{"compound": "TaP", "space_group": "I41md", "system": "free-standing 1.14 nm thick (001) film, 8 atomic layers, unlike faces with the top one Ta-terminated, with 9 Cl atoms/nm² adsorbed in an ordered layer on the top face", "method": "RPBE on rescaled r2SCAN geometries", "remark": "not checked against measurements", "energy of adsorption per chlorine atom from 1/2 Cl₂, negative when bound, neglecting zero-point vibrations [eV]": -3.07}